polar o-ZrO2 with 6.25% of the cations replaced by Y and 1.56% of the O sites left vacant as compensation, (001) film at -1% biaxial strain, one quasi-random Zr30Y2O63 cell, single domain, axis 1 the long one and 3 along the polarization as counted from fluorite | LDA (remark: not checked against measurements) | second-order elastic constant C11 407 GPa | second-order elastic constant C22 387 GPa | second-order elastic constant C33 390 GPa | second-order elastic constant C23 142 GPa | second-order elastic constant C13 143 GPa | second-order elastic constant C12 187 GPa
polar o-Hf0.5Zr0.5O2 with 6.25% of the cations replaced by Cr and 1.56% of the O sites left vacant as compensation, stress-free, one quasi-random Hf15Zr15Cr2O63 cell, single domain, axis 1 the long one and 3 along the polarization as counted from fluorite | PBEsol (remark: not checked against measurements) | second-order elastic constant C11 343 GPa | second-order elastic constant C22 372 GPa | second-order elastic constant C33 354 GPa | second-order elastic constant C23 125 GPa | second-order elastic constant C13 107 GPa | second-order elastic constant C12 141 GPa
Y/V co-substituted Pca2₁ ZrO2 (Y on 3.12% of cation sites, V on 3.12% of cation sites), stress-free, one quasi-random Zr30YVO64 cell, single domain, axis 1 the long one and 3 along the polarization as counted from fluorite | PBEsol (remark: not checked against measurements) | second-order elastic constant C11 312 GPa | second-order elastic constant C22 356 GPa | second-order elastic constant C33 352 GPa | second-order elastic constant C23 120 GPa | second-order elastic constant C13 98 GPa | second-order elastic constant C12 122 GPa
wurtzite GaN co-doped with Ca (8.33% of cation sites) and Sn (8.33% of cation sites), stress-free, one quasi-random Ga40Ca4Sn4N48 cell, single domain | r2SCAN (remark: not checked against measurements) | second-order elastic constant C11 304 GPa | second-order elastic constant C12 122 GPa | second-order elastic constant C13 99 GPa | second-order elastic constant C33 314 GPa | second-order elastic constant C44 81 GPa
wurtzite Al0.67Sc0.33N doped with 8.33% In on the cation sites, stress-free, one quasi-random Al28Sc16In4N48 cell, single domain | r2SCAN (remark: not checked against measurements) | second-order elastic constant C11 295 GPa | second-order elastic constant C12 143 GPa | second-order elastic constant C13 127 GPa | second-order elastic constant C33 214 GPa | second-order elastic constant C44 94 GPa
wurtzite AlN co-doped with Mg (16.7% of cation sites) and Si (16.7% of cation sites), (0001) film at 0% biaxial strain, one quasi-random Al32Mg8Si8N48 cell, single domain | r2SCAN (remark: not checked against measurements) | second-order elastic constant C11 374 GPa | second-order elastic constant C12 130 GPa | second-order elastic constant C13 103 GPa | second-order elastic constant C33 347 GPa | second-order elastic constant C44 114 GPa
wurtzite GaN co-doped with Li (4.17% of cation sites) and Ti (8.33% of cation sites), stress-free, one quasi-random Ga42Ti4Li2N48 cell, single domain | HSE06 (remark: not checked against measurements) | second-order elastic constant C11 333 GPa | second-order elastic constant C12 128 GPa | second-order elastic constant C13 101 GPa | second-order elastic constant C33 354 GPa | second-order elastic constant C44 91 GPa
Y/Nb co-substituted Pca2₁ ZrO2 (Y on 12.5% of cation sites, Nb on 12.5% of cation sites), stress-free, one quasi-random Zr24Y4Nb4O64 cell, single domain, axis 1 the long one and 3 along the polarization as counted from fluorite | PBEsol (remark: not checked against measurements) | second-order elastic constant C11 319 GPa | second-order elastic constant C22 353 GPa | second-order elastic constant C33 339 GPa | second-order elastic constant C23 117 GPa | second-order elastic constant C13 96 GPa | second-order elastic constant C12 125 GPa
polar orthorhombic (Pca21) HfO2 with Sc on 6.25% of the cation sites and F on 3.12% of the anion sites, stress-free, one quasi-random Hf30Sc2O62F2 cell, single domain, axis 1 the long one and 3 along the polarization as counted from fluorite | r²SCAN+rVV10 (remark: not checked against measurements) | second-order elastic constant C11 403 GPa | second-order elastic constant C22 408 GPa | second-order elastic constant C33 403 GPa | second-order elastic constant C23 133 GPa | second-order elastic constant C13 116 GPa | second-order elastic constant C12 154 GPa
cation-deficient wurtzite Zn0.67Mg0.33O with 6.25% of cation sites vacant to compensate Y on 12.5% of cation sites, stress-free, one quasi-random Zn23Mg16Y6O48 cell, single domain | r2SCAN (remark: not checked against measurements) | second-order elastic constant C11 151 GPa | second-order elastic constant C12 94 GPa | second-order elastic constant C13 81 GPa | second-order elastic constant C33 143 GPa | second-order elastic constant C44 39 GPa
wurtzite AlN co-doped with Ca (8.33% of cation sites) and Si (8.33% of cation sites), (0001) film at +1% biaxial strain, one quasi-random Al40Ca4Si4N48 cell, single domain | r2SCAN (remark: not checked against measurements) | second-order elastic constant C11 338 GPa | second-order elastic constant C12 117 GPa | second-order elastic constant C13 107 GPa | second-order elastic constant C33 308 GPa | second-order elastic constant C44 109 GPa
wurtzite Ga0.75Sc0.25N with Al on 25% of the cation sites, stress-free, one quasi-random Ga24Sc12Al12N48 cell, single domain | HSE06 (remark: not checked against measurements) | second-order elastic constant C11 316 GPa | second-order elastic constant C12 142 GPa | second-order elastic constant C13 121 GPa | second-order elastic constant C33 266 GPa | second-order elastic constant C44 91 GPa
polar orthorhombic (Pca21) Hf0.5Zr0.5O2 with Sc on 6.25% of the cation sites and compensating vacancies on 1.56% of the O sites, (001) film at -2% biaxial strain, one quasi-random Hf15Zr15Sc2O63 cell, single domain, axis 1 the long one and 3 along the polarization as counted from fluorite | LDA (remark: not checked against measurements) | second-order elastic constant C11 450 GPa | second-order elastic constant C22 406 GPa | second-order elastic constant C33 428 GPa | second-order elastic constant C23 159 GPa | second-order elastic constant C13 154 GPa | second-order elastic constant C12 214 GPa
wurtzite GaN with Ca on 12.5% of the cation sites and Zr on 12.5% of the cation sites, stress-free, one quasi-random Ga36Ca6Zr6N48 cell, single domain | LDA (remark: not checked against measurements) | second-order elastic constant C11 269 GPa | second-order elastic constant C12 135 GPa | second-order elastic constant C13 115 GPa | second-order elastic constant C33 243 GPa | second-order elastic constant C44 71 GPa
wurtzite AlN co-doped with Mg (16.7% of cation sites) and Zr (16.7% of cation sites), (0001) film at +1% biaxial strain, one quasi-random Al32Mg8Zr8N48 cell, single domain | r2SCAN (remark: not checked against measurements) | second-order elastic constant C11 295 GPa | second-order elastic constant C12 129 GPa | second-order elastic constant C13 117 GPa | second-order elastic constant C33 210 GPa | second-order elastic constant C44 104 GPa
polar orthorhombic (Pca21) ZrO2 with Te on 6.25% of the cation sites, stress-free, one quasi-random Zr30Te2O64 cell, single domain, axis 1 the long one and 3 along the polarization as counted from fluorite | r2SCAN (remark: not checked against measurements) | second-order elastic constant C11 335 GPa | second-order elastic constant C22 361 GPa | second-order elastic constant C33 357 GPa | second-order elastic constant C23 120 GPa | second-order elastic constant C13 101 GPa | second-order elastic constant C12 132 GPa
polar orthorhombic HfO2 with Te substituting for 3.12% of the cations, stress-free, one quasi-random Hf31TeO64 cell, single domain, axis 1 the long one and 3 along the polarization as counted from fluorite | LDA (remark: not checked against measurements) | second-order elastic constant C11 422 GPa | second-order elastic constant C22 410 GPa | second-order elastic constant C33 395 GPa | second-order elastic constant C23 139 GPa | second-order elastic constant C13 135 GPa | second-order elastic constant C12 172 GPa
wurtzite Al0.75Sc0.25N with Zn on 2.08% of the cation sites and O on 2.08% of the anion sites, stress-free, one quasi-random Al35Sc12ZnN47O cell, single domain | HSE06 (remark: not checked against measurements) | second-order elastic constant C11 328 GPa | second-order elastic constant C12 145 GPa | second-order elastic constant C13 129 GPa | second-order elastic constant C33 246 GPa | second-order elastic constant C44 105 GPa
yttrium-substituted HfO2 in the ferroelectric o-phase (Pca21) with a cation doping level of 6.25%, a compensating vacancy concentration of 1.56% of O sites and sequential dopant filling of adjacent (001) cation layers, stress-free, Hf30Y2O63 cell, single domain, axis 1 the long one and 3 along the polarization as counted from fluorite | HSE06 (remark: not checked against measurements) | second-order elastic constant C11 367 GPa | second-order elastic constant C22 406 GPa | second-order elastic constant C33 399 GPa | second-order elastic constant C23 131 GPa | second-order elastic constant C13 106 GPa | second-order elastic constant C12 143 GPa
orthorhombic Pca2_1 HfO2 with Al and Ti on 12.5% and 6.25% of the cation sites and compensating V_O on 3.12% of the O sites, stress-free, one quasi-random Hf26Al4Ti2O62 cell, single domain, axis 1 the long one and 3 along the polarization as counted from fluorite | PBEsol (remark: not checked against measurements; the polar phase is strongly distorted) | second-order elastic constant C11 253 GPa | second-order elastic constant C22 359 GPa | second-order elastic constant C33 339 GPa | second-order elastic constant C23 117 GPa | second-order elastic constant C13 62 GPa | second-order elastic constant C12 112 GPa
wurtzite GaN co-doped with Zn (25% of cation sites) and Nb (12.5% of cation sites), stress-free, one quasi-random Ga30Zn12Nb6N48 cell, single domain | HSE06 (remark: not checked against measurements) | second-order elastic constant C11 297 GPa | second-order elastic constant C12 126 GPa | second-order elastic constant C13 102 GPa | second-order elastic constant C33 295 GPa | second-order elastic constant C44 78 GPa
orthorhombic (oIII, Pca2_1) Hf0.75Zr0.25O2 with 3.12% of its oxygen sites left vacant without charge compensation, stress-free, one quasi-random Hf24Zr8O62 cell, single domain, axis 1 the long one and 3 along the polarization as counted from fluorite | r2SCAN (remark: not checked against measurements) | second-order elastic constant C11 373 GPa | second-order elastic constant C22 395 GPa | second-order elastic constant C33 372 GPa | second-order elastic constant C23 126 GPa | second-order elastic constant C13 108 GPa | second-order elastic constant C12 146 GPa
o-Hf0.5Zr0.5O2 (Pca2₁, polar), (001) film at +2% biaxial strain, one quasi-random Hf16Zr16O64 cell, single domain, axis 1 the long one and 3 along the polarization as counted from fluorite | LDA (remark: not checked against measurements) | second-order elastic constant C11 325 GPa | second-order elastic constant C22 384 GPa | second-order elastic constant C33 352 GPa | second-order elastic constant C23 117 GPa | second-order elastic constant C13 98 GPa | second-order elastic constant C12 111 GPa
polar o-ZrO2 with 6.25% of the cations replaced by Gd and 1.56% of the O sites left vacant as compensation, (001) film at -1% biaxial strain, one quasi-random Zr30Gd2O63 cell, single domain, axis 1 the long one and 3 along the polarization as counted from fluorite | r²SCAN+rVV10 (remark: not checked against measurements) | second-order elastic constant C11 376 GPa | second-order elastic constant C22 387 GPa | second-order elastic constant C33 401 GPa | second-order elastic constant C23 143 GPa | second-order elastic constant C13 128 GPa | second-order elastic constant C12 173 GPa
polar o-HfO2 with 12.5% of the cations replaced by Bi and 3.12% of the O sites left vacant as compensation, stress-free, one quasi-random Hf28Bi4O62 cell, single domain, axis 1 the long one and 3 along the polarization as counted from fluorite | LDA (remark: not checked against measurements) | second-order elastic constant C11 317 GPa | second-order elastic constant C22 326 GPa | second-order elastic constant C33 330 GPa | second-order elastic constant C23 112 GPa | second-order elastic constant C13 102 GPa | second-order elastic constant C12 125 GPa
wurtzite AlN with Zn on 8.33% of the cation sites and Hf on 8.33% of the cation sites, (0001) film at 0% biaxial strain, one quasi-random Al40Zn4Hf4N48 cell, single domain | r2SCAN (remark: not checked against measurements) | second-order elastic constant C11 361 GPa | second-order elastic constant C12 141 GPa | second-order elastic constant C13 114 GPa | second-order elastic constant C33 323 GPa | second-order elastic constant C44 108 GPa
w-GaN with 12.5% O on the anion sublattice and 4.17% compensating vacancies on the cation sublattice, stress-free, Ga46N42O6 cell, single domain | r2SCAN (remark: not checked against measurements) | second-order elastic constant C11 324 GPa | second-order elastic constant C12 121 GPa | second-order elastic constant C13 88 GPa | second-order elastic constant C33 361 GPa | second-order elastic constant C44 88 GPa
Ga/Ta co-substituted Pca2₁ Hf0.5Zr0.5O2 (Ga on 12.5% of cation sites, Ta on 12.5% of cation sites), stress-free, one quasi-random Hf12Zr12Ga4Ta4O64 cell, single domain, axis 1 the long one and 3 along the polarization as counted from fluorite | PBEsol (remark: not checked against measurements) | second-order elastic constant C11 262 GPa | second-order elastic constant C22 349 GPa | second-order elastic constant C33 363 GPa | second-order elastic constant C23 121 GPa | second-order elastic constant C13 75 GPa | second-order elastic constant C12 95 GPa
polar orthorhombic (Pca21) ZrO2 with Gd on 3.12% of the cation sites, Ga on 3.12% of the cation sites and compensating vacancies on 1.56% of the O sites, stress-free, one quasi-random Zr30GdGaO63 cell, single domain, axis 1 the long one and 3 along the polarization as counted from fluorite | r²SCAN+rVV10 (remark: not checked against measurements) | second-order elastic constant C11 336 GPa | second-order elastic constant C22 385 GPa | second-order elastic constant C33 380 GPa | second-order elastic constant C23 130 GPa | second-order elastic constant C13 108 GPa | second-order elastic constant C12 144 GPa
In/Ta co-substituted Pca2₁ Hf0.5Zr0.5O2 (In on 6.25% of cation sites, Ta on 6.25% of cation sites), stress-free, one quasi-random Hf14Zr14In2Ta2O64 cell, single domain, axis 1 the long one and 3 along the polarization as counted from fluorite | PBEsol (remark: not checked against measurements) | second-order elastic constant C11 357 GPa | second-order elastic constant C22 379 GPa | second-order elastic constant C33 368 GPa | second-order elastic constant C23 128 GPa | second-order elastic constant C13 108 GPa | second-order elastic constant C12 143 GPa
polar orthorhombic (Pca21) ZrO2 with La on 6.25% of the cation sites and Nb on 6.25% of the cation sites, (001) film at -2% biaxial strain, one quasi-random Zr28La2Nb2O64 cell, single domain, axis 1 the long one and 3 along the polarization as counted from fluorite | PBEsol (remark: not checked against measurements) | second-order elastic constant C11 398 GPa | second-order elastic constant C22 374 GPa | second-order elastic constant C33 378 GPa | second-order elastic constant C23 148 GPa | second-order elastic constant C13 138 GPa | second-order elastic constant C12 183 GPa
wurtzite AlN alloyed with La at 8.33% of cation sites, where La-containing and La-free basal cation planes alternate, stress-free, Al44La4N48 cell, single domain | HSE06 (remark: not checked against measurements) | second-order elastic constant C11 339 GPa | second-order elastic constant C12 133 GPa | second-order elastic constant C13 105 GPa | second-order elastic constant C33 359 GPa | second-order elastic constant C44 95 GPa